Task: estimate the harmonic transition-state theory on optB88-vdW//rev-vdW-DF2 result for the reaction H2O2* → OOH* + H* on Ir(111) precovered with 2.5 Me-amd per nm² (1.61 nm² cell, Me-amd: N,N'-dimethylacetamidinate) (remark: the same calculation in rev-vdW-DF2 missed its lab check on clean surfaces' barriers; an adsorbed state may be short-lived).
Answer: log10 of the backward rate constant in s⁻¹ (300 °C, per site at unit coverages) 8.3

Q: What does harmonic transition-state theory on r2SCAN+rVV10//rev-vdW-DF2 give for the reaction Mo(C6H6)(CO)3* + O* → Mo(cyclo[CCHCHCHCHCH])(CO)3* + OH* on Mo(110) (remark: the same calculation in rev-vdW-DF2 missed its lab check on barriers; an adsorbate's ring lies on the surface, and has nearly left its metal)?
A: The log10 of the backward rate constant in s⁻¹ (300 °C, per site at unit coverages) is -0.5.